DFT results

## Y₂MnNi₄Sb₃ (P-4m2)
MS1 results
remark: doubtful: it includes the strain energy of another functional's geometry
formation energy: -0.6 eV atom⁻¹

## Hf₃Ti₃GeSi₂ (P-62m)
PBEsol results
formation energy: -0.8 eV atom⁻¹

## BaTeF₆ (C2)
AM05 results
remark: doubtful: it includes the strain energy of another functional's geometry
formation energy: -2.8 eV atom⁻¹

## cubic Ti₃Sb
PET-MAD-S 1.6 (machine-learned potential) results
formation energy: -0.5 eV atom⁻¹